Computed values

| crystal | case | theory | remark | q for E_VBM ≤ EF ≤ E_CBM in a-InGaZn4O7 [e] |
|---|---|---|---|---|
| vacant O site near the boundary between non-crystalline Al2O3 and non-crystalline InGaZn4O7 | interface 2, depth 5.0 Å into a-InGaZn4O7, CN(Ga) = 1, CN(In) = 3, CN(Zn) = 1 | r²SCAN | one site in one model; shallow levels aren't counted; a lower structure may be missing | 2 |